Computed values

| Formula | Symmetry | System | Method | Remark | Result |
|---|---|---|---|---|---|
| a 4-atom In cluster on Ag(111) | - | unreacted with the surface | r2SCAN+rVV10 | this method missed its lab check; a larger cell may hold a lower, longer shape | E<sub>upright</sub>/heaped − E<sub>flat</sub> 0.73 eV |
| periclase (magnesium oxide) | - | complex formed by boron at the magnesium position and titanium at the magnesium position (B<sub>Mg</sub>–Ti<sub>Mg</sub>), charge +3, Cs symmetry, local vibrational mode: the highest of 4 | HSE06 at r2SCAN's lattice | its lab check passed, but had no case like this | harm. freq. 1192 cm⁻¹ |
| HCOOH* → CHOH* + O* on Mo(110) already carrying 5.3 × 10¹⁴ I adatoms/cm² | - | slab area 1.12 × 10⁻¹⁴ cm² per cell | harmonic transition-state theory on rev-vdW-DF2 | this method missed its lab check on clean surfaces' barriers | log10 k<sub>f</sub>(200 °C) in s⁻¹ 11.8; log10 k<sub>f</sub>(300 °C) in s⁻¹ 12.1; log10 k<sub>f</sub>(400 °C) in s⁻¹ 12.3; log10 k<sub>b</sub> (s⁻¹ per site, unit coverages) at 300 °C 2.2 |
| NiSi2 | Fm-3m | P on Si's site near Si on Ni's site | LAK + defect scattering theory | not checked against measurements; the real crystal may never be dilute in its defects | specific residual resistivity (dilute limit) 22.6 μΩ cm per at.% |
| rutile tin dioxide | - | nickel at the tin position (Ni<sub>Sn</sub>), charge +1, spin 1/2, about C2v symmetry, nucleus: Sn with 6 O at 2.05 to 2.11 Å, 4.13 Å from the atom with the most spin, mean of 4 alike | PBEsol on HSE06 geometries | the isotropic part lacks core polarization | Fermi contact term of the ¹¹⁹Sn hyperfine interaction 18.5 MHz; anisotropic ¹¹⁹Sn hyperfine coupling constant b (A∥ = a + 2b) -0.27 MHz |
| hydroxyl-covered (111) facet of bixbyite-structured Y<sub>2</sub>O<sub>3</sub> carrying 3.1 bridged OH groups per square nanometer, after taking up 3.1 HCl per square nanometer | - | periodic surface cell, 1.94 nm² in area | r2SCAN+rVV10 | a rebuilt layer, which a real surface needn't reach | q_O from Bader analysis before modification, averaged over surface O that will bond to 1 added H -1.47 e; mean Bader charge of surface O bonded to 1 added H, after modification -1.36 e; initial mean bond distance to back-bonded Y neighbours, intact bonds, for surface O that takes up 1 added H 2.227 angstrom; d<sub>bb</sub>(O–Y), mean over intact back bonds, after modification, surface O bonded to 1 added H 2.426 angstrom |
| Q³ α-cristobalite SiO<sub>2</sub>(101) surface (4.9 SiOH nm⁻²) | - | band of the O-H stretch of OH bonded to Hf and Si (one mode per cell) at the reacting site before the step Hf-O-H* + Zr(NMe2)4 → Hf-O-Zr(NMe2)3* + HNMe2 (earlier: HfCl4 binds at O-H and loses Cl as HCl, then H2O replaces the grafted group's Cl with OH, releasing HCl (three times)), computational cell 1.6 nm² in area | DFT (PBEsol) | not checked against measurements; rough, from few k-points | sum of the two in-plane components of the infrared intensity per cell 170 km/mol |
| e⁻ + Pt(OH)(acetylacetonate) → Pt(OH)⁺ + acetylacetonate + 2 e⁻ in the gas phase | - | acac: acetylacetonato | ωB97M-V//ωB97X-D3(BJ) | not checked against measurements | thermochemical reaction threshold ΔE(0 K) 12.49 eV |